Calculations on orthorhombic TiBr2Cl in Ama2 with r2SCAN+rVV10 yield a density of states within about 0.2 eV of the Fermi energy of 0.348 states/eV per atom and a maximum local spin moment of 0.003 μB. With DFT (PBEsol), we obtain for tetragonal BiPd6La in P4/mmm a density of states within about 0.2 eV of the Fermi energy of 0.288 states/eV per atom, a Voigt–Reuss–Hill shear modulus of 49.56 GPa, an aggregate Young's modulus Y (VRH) of 133.2 GPa, an elastic stiffness constant C11 of 198.1 GPa, an elastic stiffness constant C12 of 108.2 GPa and an elastic stiffness constant C13 of 118.7 GPa.